Computed values

At the r2SCAN+rVV10 level, the Nb2CS2/monolayer TiS3 junction shows an unrelaxed W_sep of 0.307 J m-2, an interlayer distance of 3.409 Å, a work function Φ of the contact of 5.784 eV and a sheet-induced vacuum level shift of -0.218 eV.
At the r2SCAN+rVV10 with HSE06 band edges level, the MgTe2O5 (010) (Pbcn)/LaBr3 (10-11) (P63/m) interface shows a VBO (film relative to the substrate) of 0.89 eV and a CBO (film relative to the substrate) of -0.24 eV.
According to r2SCAN+rVV10 with HSE06 band edges, the Si (110) (Fd-3m)/AgGaS2 (110) (I-42d) interface (remark: this method missed its lab check) has a VBO (film relative to the substrate) of 1.07 eV and a CBO (film relative to the substrate) of -0.08 eV.
At the r2SCAN+rVV10 level, bilayer NiPSe3 shows a normal stiffness of 52.5 GPa/nm, a shear stiffness of 11.6 GPa/nm and a vdW gap between facing atomic planes of 3.426 Å.
According to r2SCAN with HSE06 band edges, LaS on AlGaN2(0001) (remark: this method failed its lab check) has an Ec − EF at the interface of 1.23 eV and an EF − Ev at the interface of 2.96 eV.
According to r2SCAN+rVV10 with HSE06 band edges, the LaLuO3 (001) (Pnma)/LaOCl (001) (P4/nmm) interface has a VBO (film relative to the substrate) of 0.96 eV and a CBO (film relative to the substrate) of 1.91 eV.
According to r2SCAN+rVV10, P6422 TaSi2(0001) on P-3m1 Ge2As2Te5(0001) (remark: this method failed a lab check: work of separation) has a work of separation W_sep of 1.13 J m-2.
According to r2SCAN+rVV10 with HSE06 band edges, a film of Nb3B4 (101) (Immm) on MgTiO3 (10-14) (R-3) (remark: this method failed a lab check: a barrier's change between two metals on one substrate) has an Ec − EF at the interface of 0.67 eV and an EF − Ev at the interface of 4.60 eV.